Task: estimate the PBE+D3(BJ) result for a sheet of In4Se3S (Cm) (1 layer) (remark: doubtful).
Answer: EA 4.41 eV

Task: estimate the PBE0@PBE result for Ga₄TeSe₃ (P3m1).
Answer: computed widest gap in the density of states around EF 1.915 eV and computed highest occupied to lowest unoccupied eigenvalue gap 1.915 eV

Q: What does PET-MAD-S 1.6 (machine-learned potential) give for a Bi-on-Ge substitution (BiGe) (next to 2 Ge and 2 Si) in SiGe (Pmma) (1 out of 16)?
A: The substitution energy E_sub is 1.43 eV.

Task: estimate the DFT-LDA result for a two-dimensional (2D) nanosheet of TiS₂ (P-3m1) (3-layer slab) (remark: doubtful).
Answer: mean density of states in a window of roughly ±0.2 eV centred on EF 0.176 states/eV per atom

Q: What does mBJ give for the neutral Sc vacancy (VSc) (site 1 of 2) in AlIn₃Sc₂N₆ (Pm) (periodic cell with 24 atoms)?
A: The net magnetic moment of the simulation cell (spin only) is 3 μ_B and the highest spin moment of any atom is 0.508 μ_B.

Q: What does GGA-PBE give for an As-on-S substitution (AsS) in a sheet of SnTiSSe₃ (1 out of 6)?
A: The substitution energy E_sub is 0.79 eV.

Q: What does GGA-PBEsol give for a (100)-oriented surface of AlIn₂As₃ (Imm2) (thickness t = 8.4 Å)?
A: The ionisation energy is 5.08 eV.

Q: What does GGA-PBE give for In5GaP6 (P3m1)?
A: The computed widest gap in the density of states around EF is 0.363 eV and the computed highest occupied to lowest unoccupied eigenvalue gap is 0.363 eV.